r2SCAN+U run on V3O5F (No. 4) finished: formation energy from the elements = -2.60 eV/atom